First-principles data

tetragonal ZrNbPb2O6 [P4/mmm, no. 123]; MACE-MPA-0 (machine-learned potential) (remark: without LO-TO splitting); highest phonon wavenumber at q = 0 (without LO–TO splitting) 615 cm^-1